DFT results

Formula	Space group	System	Functional	Remark	Result	expt.
ZnSiN2	P-6m2	at 12 GPa	r2SCAN+D3(BJ)	-	lattice constant a 3.078 angstrom; lattice constant c 5.108 angstrom; ρ_calc 4.814 g/cc; mean nearest-neighbor separation 1.777 angstrom; minimum first-shell coordination distance d_min of N 1.777 angstrom; maximum first-shell N–neighbour separation r_max 1.777 angstrom	-
ThPt3	Pm-3m	-	LDA	-	elastic stiffness constant C44 53.07 GPa; polycrystalline Poisson's ratio ν (Hill average) 0.380; speed of sound (longitudinal, polycrystalline) 3.899 km/s; transverse wave speed cT in a polycrystalline solid 1.716 km/s; Debye temperature from elastic constants 220.4 K	-
TiSiC2	P3m1	+1% uniaxial strain along [0001], other dimensions held	PET-MAD-S 1.6 (machine-learned potential)	without LO-TO splitting	highest optical phonon frequency at Γ 783 cm^-1	-
CaTiO2S	P3m1	-	PBE	-	enthalpy of formation -2.51 eV/atom	-
Cd6S5Se	Cm	+3% biaxial strain in the (001) plane	RPBE	-	ΔE vs. the undeformed cell 9.496 meV/atom; mean in-plane normal stress in the tension-positive convention 1.770 GPa	-
rutile TiO2	P42/mnm	-	mBJ	-	computed min. direct gap 2.680 eV	smallest direct gap = 3.2 eV (rutile)
PdNiGe2	P21/m	-	PBE	-	enthalpy of formation -0.36 eV/atom	-
ordered CdSe0.5Te0.5	R3m	+1% biaxial strain in the (0001) plane	PBE0@PBE	-	computed band-gap energy 1.60 eV	-
Al3Ge	P6_3/mmc	-	MACE-MPA-0 (machine-learned potential)	-	enthalpy of formation 0.11 eV/atom	-
H2FeO2	-	nanosheet, +0.5% biaxial strain in its plane	r2SCAN	-	conduction band minimum below the vacuum level 1.07 eV	-
HfTiCN	R3m	-	PBEsol	-	enthalpy of formation -1.48 eV/atom	-
ZrGeSi2O8	P3m1	-	PBE	-	computed band-gap energy 4.09 eV	-
CuNiSn2	P-3m1	-	PBE	-	N(E) within ~0.2 eV of EF 0.406 states/eV per atom; average band velocity magnitude at EF 8.358 10⁵ m/s	-
TiTaW	Imma	-	EAM (force field)	-	bulk modulus B0 185 GPa	-
GeSb2Se2Te2	I-4m2	-	revPBE	-	cell volume per atom 31.2 Å^3/atom	-
ordered Sn0.5Si0.5O2	I4_1md	-	BLYP	-	harmonic average of the effective mass of holes over crystal directions 1.427 m_e	-